DFT results

We ran DFT-r2SCAN on a Zn atom (bonded to 3 O; to 5 O without the defect; 1.85 Å from the defect) at an O vacancy holding one H (charge -1; as H on metal; the missing O was bonded to 1 In and 3 Zn; nearest metals In at 1.7 Å, Zn at 1.9 Å, Zn at 2.0 Å, Zn at 2.2 Å and Zn at 3.1 Å) in amorphous In-Zn oxide (In:Zn = 1:3) (remark: such values missed their lab check; a learned potential made the glass; it may ionize in a larger cell; metals trap two of the electrons, and in HSE06 such forms are almost never as stable as charge +1) and found that its ⁶⁷Zn NMR quadrupolar coupling parameter C_Q is 8.3 MHz and its EFG tensor asymmetry is 0.89.
We ran HSE06 on r2SCAN geometries on a Zn atom (bonded to 4 O; 3.88 Å from the defect) at interstitial H (charge -1; as H on metal; nearest metals Ga at 1.6 Å, Zn at 2.9 Å, Zn at 3.1 Å, Ga at 3.2 Å and Zn at 3.4 Å) in Ga-Zn-O in the amorphous phase (Ga:Zn at. ratio 1:2) (remark: such values missed their lab check; a learned potential made the glass; usually not the lowest form at this charge) and found that its ⁶⁷Zn NMR quadrupolar coupling parameter C_Q is 17.8 MHz.
We ran HSE06 on r2SCAN geometries on a Zn atom (bonded to 4 O; to 5 O without the defect; 2.34 Å from the defect) at an O vacancy holding one H (charge +1; as H on metal; the missing O was bonded to 2 In and 2 Zn; nearest metals Zn at 2.0 Å, In at 2.2 Å, Zn at 2.3 Å, In at 2.4 Å and In at 2.8 Å) in amorphous In-Zn oxide (In:Zn = 1:5) (remark: such values missed their lab check; a learned potential made the glass) and found that its ⁶⁷Zn NMR quadrupolar coupling parameter C_Q is 16.2 MHz.
When a Zn atom (bonded to 4 O; 2.78 Å from the defect) at interstitial H (charge -1; as H on metal; nearest metals Zn at 1.6 Å, Zn at 2.2 Å, Zn at 2.4 Å, Zn at 2.8 Å and Ga at 2.8 Å) in amorphous Ga-Zn oxide (Ga:Zn = 1:1) is calculated with LAK on r2SCAN geometries (remark: such values missed their lab check; a learned potential made the glass; usually not the lowest form at this charge; includes a lasting rearrangement of the glass), the ⁶⁷Zn NMR quadrupolar coupling parameter C_Q is -17.3 MHz.
We ran LAK on r2SCAN geometries on a Zn atom (bonded to 3 O and 1 H; to 4 O without the defect; 1.77 Å from the defect) at an O vacancy holding one H (charge +1; as H on metal; the missing O was bonded to 1 In, 1 Ga and 1 Zn; nearest metals Ga at 1.9 Å, Zn at 2.2 Å, Zn at 2.7 Å, In at 3.0 Å and Ga at 3.7 Å) in amorphous In-Ga-Zn oxide (In:Ga:Zn = 2:1:2) (remark: such values missed their lab check; a learned potential made the glass; the sign means little, as η is near 1) and found that its ⁶⁷Zn NMR quadrupolar coupling parameter C_Q is 21.8 MHz.
When a Zn atom (bonded to 4 O; 3.48 Å from the defect) at interstitial H (charge +1; as a hydroxyl; nearest metals Ga at 2.4 Å, Zn at 2.4 Å, Zn at 2.5 Å, Ga at 2.6 Å and Zn at 2.7 Å) in Ga-Zn-O in the amorphous phase (Ga:Zn at. ratio 1:5) is calculated with LAK on r2SCAN geometries (remark: such values missed their lab check; a learned potential made the glass; the sign means little, as η is near 1), the ⁶⁷Zn NMR quadrupolar coupling parameter C_Q is 18.8 MHz.
When a Zn atom (bonded to 4 O; 2.63 Å from the defect) at interstitial H (charge -1; as a hydroxyl; nearest metals Zn at 2.2 Å, Zn at 2.2 Å, Zn at 2.6 Å, In at 2.7 Å and In at 2.9 Å) in In-Zn-O in the amorphous phase (In:Zn at. ratio 1:2) is calculated with LAK on r2SCAN geometries (remark: such values missed their lab check; a learned potential made the glass; it may ionize in a larger cell; metals trap two of the electrons, and in HSE06 such forms are almost never as stable as charge +1), the ⁶⁷Zn NMR quadrupolar coupling parameter C_Q is -20.4 MHz.
When a Zn atom (bonded to 4 O at 1.96 to 2.04 Å) in a-InGaZnO (In:Ga:Zn = 1:3:6) (non-defective cell, melt-quench realization 7) is calculated with r2SCAN with semicore states (remark: such values missed their lab check; a learned potential made the glass), the ⁶⁷Zn NMR quadrupolar coupling parameter C_Q is -16.4 MHz.
When a Zn atom (bonded to 4 O; 3.30 Å from the defect) at an O vacancy holding two H (charge 0; as two H on metals; the missing O was bonded to 2 Ga and 1 Zn; nearest metals Ga at 2.0 Å, Zn at 2.0 Å, Ga at 2.3 Å, Ga at 3.2 Å and Ga at 3.2 Å) in Ga-Zn-O in the amorphous phase (Ga:Zn at. ratio 2:1) is calculated with HSE06 on r2SCAN geometries (remark: such values missed their lab check; a learned potential made the glass), the ⁶⁷Zn NMR quadrupolar coupling parameter C_Q is -21.8 MHz.
When a Zn atom (with a share of the trapped electrons; neighbours O at 1.94 and 1.99 Å; H at 1.88 Å; nearest metal Zn at 2.76 Å; 1.88 Å from the defect) at an O vacancy holding one H (charge -1; as H on metal; the missing O was bonded to 1 In and 2 Zn; nearest metals Zn at 1.8 Å, In at 2.4 Å, Zn at 2.4 Å, In at 3.4 Å and Zn at 3.7 Å) in amorphous In-Zn oxide (In:Zn = 1:1) is calculated with DFT-r2SCAN (remark: such values missed their lab check; a learned potential made the glass; it may ionize in a larger cell; metals trap two of the electrons, and in HSE06 such forms are almost never as stable as charge +1), the ⁶⁷Zn NMR quadrupolar coupling parameter C_Q is 14.4 MHz and the EFG tensor asymmetry is 0.86.
When a Zn atom (bonded to 4 O; to 5 O without the defect; 2.59 Å from the defect) at an O vacancy holding one H (charge -1; as H on metal; the missing O was bonded to 1 In, 1 Ga and 2 Zn; nearest metals Ga at 1.9 Å, Zn at 2.1 Å, In at 2.4 Å, Zn at 2.6 Å and In at 3.3 Å) in a-InGaZnO (In:Ga:Zn = 1:1:4) is calculated with DFT-r2SCAN (remark: such values missed their lab check; a learned potential made the glass; it may ionize in a larger cell; metals trap two of the electrons, and in HSE06 such forms are almost never as stable as charge +1), the ⁶⁷Zn NMR quadrupolar coupling parameter C_Q is 16.9 MHz and the EFG tensor asymmetry is 0.39.
We ran DFT-r2SCAN on a Zn atom (neighbours O at 1.81, 1.86 and 2.01 Å; nearest metal In at 2.82 Å; 2.73 Å from the defect) at an O vacancy (charge +2; the missing O was bonded to 1 Ga and 2 Zn; nearest metals Zn at 2.0 Å, Ga at 2.4 Å, Zn at 2.7 Å, Zn at 2.8 Å and Ga at 3.3 Å) in a-InGaZnO (In:Ga:Zn = 2:1:3) (remark: such values missed their lab check; a learned potential made the glass; includes a lasting rearrangement of the glass; the sign means little, as η is near 1) and found that its ⁶⁷Zn NMR quadrupolar coupling parameter C_Q is 47.1 MHz and its EFG tensor asymmetry is 0.95.